Within r²SCAN+rVV10, the reaction Ru(tmm)(CO)3 → C7H5O3Ru* + H* (by C-H scission; Ru(tmm)(CO)3 = tricarbonyl(trimethylenemethane)ruthenium) at a full inhibitor layer of acetic acid (bound by AcOH → C2H3O* + O* + ½ H2; 3.9 per nm²), less one molecule per cell, on clean Mo(110) (1.54 nm² cell) is found to have a Bader charge on the reacting Mo atom in the transition state of 0.56 e, a Bader charge on the reacting C atom in the transition state of -0.50 e and a Bader charge on the reacting H atom in the transition state of -0.12 e.